Simulation summary

crystal, case, functional, remark, result
"bare tetragonal SrTiO3(001), SrO-ended", "ordered monolayer of the phosphonic acid C4H11O3P (R-PO(OH)2 → RPO3H* + H*, R = butyl, H* on a surface anion), 4.95 molecules per nm², 3 per cell", r²SCAN+rVV10 on rev-vdW-DF2 geometries, this kind of calculation missed its lab check; such changes were mostly too negative, WF shift vs. uncoated substrate (flat-band vacuum-level step) 2.17 eV
bare wurtzite ZnO(10-10), "ordered monolayer of the carboxylic acid C7HF5O2 (R-COOH → RCOO* + H*, R = pentafluorophenyl, H* on a surface anion), 3.98 molecules per nm², 2 per cell", rev-vdW-DF2, this kind of calculation missed its lab check; such changes were mostly too negative, WF shift vs. uncoated substrate (flat-band vacuum-level step) 0.74 eV
"bare WC(0001), ending in W", "ordered monolayer of the carboxylic acid C9H18O2 (R-COOH → RCOO* + ½ H2, R = octyl), 3.9 molecules per nm², 2 per cell", BEEF-vdW on rev-vdW-DF2 geometries, "this kind of calculation missed its lab check; such changes were mostly too negative; a carboxylate has bent over, and binds through its carbon too", change in work function after coating (Δφ) -1.27 eV
unfunctionalized TiN(100), "ordered monolayer of the thiol C6HF5S (R-SH → RS* + ½ H2, R = pentafluorophenyl), 2.8 molecules per nm², 1 per cell", r²SCAN+rVV10 on rev-vdW-DF2 geometries, this kind of calculation missed its lab check; such changes were mostly too negative, change in work function after coating (Δφ) 2.01 eV
unfunctionalized ZrN(100), "ordered monolayer of the amine C12H27N (R-NH2 → RNH2*, R = dodecyl), 3.82 molecules per nm², 2 per cell", optB88-vdW on rev-vdW-DF2 geometries, "this kind of calculation missed its lab check; such changes were mostly too negative; noisy by about 0.05 eV; its size may be too small, as electrons can leak through the layer", change in work function after coating (Δφ) -1.10 eV
"bare CoSi2(111), ending in a Si-Co-Si trilayer", "ordered monolayer of the phosphonic acid C8H19O3P (R-PO(OH)2 → RPO3H* + ½ H2, R = octyl), 3.28 molecules per nm², 2 per cell", rev-vdW-DF2, this kind of calculation missed its lab check; such changes were mostly too negative; includes a rearrangement of the surface, change in work function after coating (Δφ) -2.32 eV
clean rutile GeO₂(110) slab, "ordered monolayer of the amine C8H19N (R-NH2 → RNH2*, R = octyl), 4.2 molecules per nm², 3 per cell", r²SCAN+rVV10 on rev-vdW-DF2 geometries, this kind of calculation missed its lab check; sensitive to the slab's thickness; such changes were mostly too negative; not every molecule is bonded to the surface, WF shift vs. uncoated substrate (flat-band vacuum-level step) -2.89 eV
(0001) face of bare ruthenium, "ordered monolayer of the thiol C18H38S (R-SH → RS* + ½ H2, R = octadecyl), 3.97 molecules per nm², 1 per cell", BEEF-vdW on rev-vdW-DF2 geometries, this kind of calculation missed its lab check; such changes were mostly too negative, change in work function after coating (Δφ) -1.36 eV
(111) face of bare rhodium, "ordered monolayer of the carboxylic acid C11H5F17O2 (R-COOH → RCOO* + ½ H2, R = 1H,1H,2H,2H-perfluorodecyl), 2.68 molecules per nm², 1 per cell", BEEF-vdW on rev-vdW-DF2 geometries, this kind of calculation missed its lab check; such changes were mostly too negative, change in work function after coating (Δφ) -0.68 eV
clean rutile SnO₂(110) slab, "ordered monolayer of the phosphonic acid C11H25O3P (R-PO(OH)2 → RPO3H* + H*, R = undecyl, H* on a surface anion), 2.33 molecules per nm², 1 per cell", BEEF-vdW on rev-vdW-DF2 geometries, "this kind of calculation missed its lab check; sensitive to the slab's thickness; such changes were mostly too negative; protons moved, so the layer isn't quite the equation's product", WF shift vs. uncoated substrate (flat-band vacuum-level step) -1.12 eV
unfunctionalized GaN(10-10), "ordered monolayer of the thiol C6HF5S (R-SH → RS* + H*, R = pentafluorophenyl, H* on a surface anion), 4.06 molecules per nm², 2 per cell", r²SCAN+rVV10 on rev-vdW-DF2 geometries, this kind of calculation missed its lab check; such changes were mostly too negative, WF shift vs. uncoated substrate (flat-band vacuum-level step) 0.89 eV
(111) face of bare iridium, "ordered monolayer of the carboxylic acid C12H22O2 (R-COOH → RCOO* + ½ H2, R = undec-10-enyl), 5.24 molecules per nm², 1 per cell", rev-vdW-DF2, this kind of calculation missed its lab check; such changes were mostly too negative, change in work function after coating (Δφ) -1.90 eV
(111) face of bare gold, "ordered monolayer of C6H6O (R-OH → RO* + ½ H2, R = phenyl), 3.43 molecules per nm², 1 per cell", BEEF-vdW on rev-vdW-DF2 geometries, this kind of calculation missed its lab check; such changes were mostly too negative; without the herringbone reconstruction, change in work function after coating (Δφ) -0.28 eV
(111) face of bare platinum, "ordered monolayer of the alkyne C20H38 (R-C≡CH → RCC* + ½ H2, R = octadecyl), 3.75 molecules per nm², 1 per cell", optB88-vdW on rev-vdW-DF2 geometries, this kind of calculation missed its lab check; such changes were mostly too negative; noisy by about 0.05 eV, change in work function after coating (Δφ) -2.31 eV
bare Ta(110), "ordered monolayer of the carboxylic acid C13H10O2 (R-COOH → RCOO* + ½ H2, R = biphenyl-4-yl), 5.21 molecules per nm², 2 per cell", rev-vdW-DF2, "this kind of calculation missed its lab check; such changes were mostly too negative; a carboxylate has bent over, and binds through its carbon too", change in work function after coating (Δφ) -1.54 eV
(111) face of bare aluminum, "ordered monolayer of the alkyne C14H26 (R-C≡CH → RCC* + ½ H2, R = dodecyl), 3.63 molecules per nm², 1 per cell", optB88-vdW on rev-vdW-DF2 geometries, this kind of calculation missed its lab check; such changes were mostly too negative; noisy by about 0.05 eV; a thicker slab binds a little more weakly, change in work function after coating (Δφ) -1.16 eV